First-principles data

With DFT-r2SCAN, we obtain for tetragonal Ca4Mn4Si3C [P4mm] a largest atomic moment of 3.35 μB, a magnetisation of 0.00 T, a size of the spin polarisation at Fermi level of 0.0 % and a lead of parallel spins over the best other order of -209.4 meV per magnetic atom. With DFT-r2SCAN, we obtain for Ba2AlF7 [P42/m] a formation energy of -4.09 eV/atom. Calculations on B2 ZrOs with DFT-r2SCAN yield a density of 13.33 g/cm³, an energy above competing phases of -114 meV/atom, a cohesive energy of 7.53 eV/atom and a states at Fermi level of 0.18 per eV per atom. Calculations on tetragonal BaSrAlO2(BO3) [P4bm] with DFT-r2SCAN yield a volume of 12.5 Å³/atom.